Computed values

Task: estimate the EAM (force field) result for AuCo7 (Fm-3m, #225) (remark: doubtful: the cell is unstable against strain in DFT).
Answer: Hill-averaged shear modulus GH 53.93 GPa, Hill Young's modulus EH 146.5 GPa, C11 208.0 GPa, C12 154.9 GPa, C44 86.37 GPa and Poisson's ratio (Voigt–Reuss–Hill average) 0.358

Task: estimate the PET-OMat-S (machine-learned potential) result for Ta5Mn4Co (P4/mmm).
Answer: Hill-averaged shear modulus GH 93.02 GPa, Hill Young's modulus EH 245.0 GPa, C11 386.3 GPa, C12 133.3 GPa, C13 153.5 GPa and C33 355.8 GPa

Task: estimate the PET-MAD-S 1.6 (machine-learned potential) result for As6Cu6Hf2Ti (P-31m, #162).
Answer: Hill-averaged shear modulus GH 53.05 GPa, Hill Young's modulus EH 137.4 GPa, C11 196.7 GPa, C12 77.47 GPa, C13 64.96 GPa and C33 199.8 GPa

Task: estimate the PET-OMat-S (machine-learned potential) result for Al6Co3Ni (Amm2, #38).
Answer: Hill-averaged shear modulus GH 57.10 GPa, Hill Young's modulus EH 151.2 GPa, Poisson's ratio (Voigt–Reuss–Hill average) 0.324, aggregate compressional wave velocity VP 6.446 km/s, transverse sound velocity vt of the polycrystalline aggregate 3.291 km/s and Debye temperature from elastic wave velocities 472.8 K